Simulation summary

OH-terminated α-cristobalite SiO2(101) with 4.9 single Si-OH groups per nm², band of the O-H stretch of weakly hydrogen-bonded OH bonded to Si (one mode per cell) at the reacting site before the step Ta-O-H* + HfCl4 → Ta-O-HfCl3* + HCl (earlier: TaCl5 binds at O-H and loses Cl as HCl, then H2O replaces the grafted group's Cl with OH, releasing HCl (four times)), lateral cell size 1.6 nm²
functional: r²SCAN+rVV10
remark: not checked against measurements
out-of-plane IR intensity per cell: 16 km/mol